DFT results

Formula  Space group  System  Theory  Remark  Result
Cu2Al2TeSe3  #5  -  r²SCAN  signs depend on the cell's orientation  EO coefficient r12 -0.42 pm/V; EO coefficient r61 -0.14 pm/V
a-Ti0.9Zr0.1O2 deposited on single-layer MoS2  -  -  r²SCAN  a learned potential made the glass; this method failed its lab check  gate dielectric density 3.494 g/cm3; ε_∞ of the gate dielectric 4.691
Eu7Au3  P63mc  -  r²SCAN  -  principal component of the electric field gradient at the gold site 13.5 ×10²¹ V/m²; asymmetry parameter η of the Au EFG tensor 0.05; abs(C_Q) for Au 178 MHz; highest Au NQR frequency 89.2 MHz
amorphous Zr61Ta25Cu14  -  -  r²SCAN  a learned potential made the glass  Young's modulus (Y) 65.464 GPa
Zn2Mn3O8  P63mc  -  r2SCAN + spin-orbit coupling  -  local orbital moment on Mn for spin quantisation along the c axis -0.015 Bohr magnetons; manganese orbital moment m_orb for S ∥ a -0.013 Bohr magnetons
YAu on Ga2AsSb(001)  -  -  r2SCAN with HSE06 band edges  this method failed its lab check  electron Schottky barrier 0.01 eV; hole Schottky barrier 0.40 eV
Tl2DyBiSe4  #10  -  r2SCAN+rVV10  4f levels left out  computed electronic band gap E_g with SOC included 0.13 eV; computed direct band gap with SOC 0.70 eV
Y3BiO3  C2/m  C on Bi's site, in the growth that favours it most  r2SCAN with HSE06 band edges  further charges may be stable  formation energy at the VBM for charge state -1 0.38 eV